Simulation summary

ordered Ta2.5Nb2.5Mn (Pmmm, No. 47), superlattice with a 1 + 1 repeat
functional: MS2
mean density of states in a window of roughly ±0.4 eV centred on EF: 0.992 states/eV per atom

ZrPtNiCd (F-43m, No. 216)
functional: PBEsol
mean density of states in a window of roughly ±0.4 eV centred on EF: 0.673 states/eV per atom

ordered ZrCuSi0.5Ge0.5P (P-4m2, No. 115), superlattice with a 1 + 1 repeat
functional: r2SCAN
mean density of states in a window of roughly ±0.4 eV centred on EF: 0.166 states/eV per atom

NbNi2 (Immm, No. 71)
functional: rMS-RPBEl
mean density of states in a window of roughly ±0.4 eV centred on EF: 0.740 states/eV per atom